r2SCAN predicts that O at the Σ9 (111)/(-1-15)[1-10] asymmetric tilt grain boundary in fcc Cu (interstitial site, solute coverage 3.01 atoms/nm²) (remark: a lower structure may exist) has a minimum O-Cu internuclear distance of 1.93 Å, a Bader charge on the oxygen solute of -1.09 e and a grain boundary expansion relative to the clean boundary, measured along the boundary normal of 0.27 Å.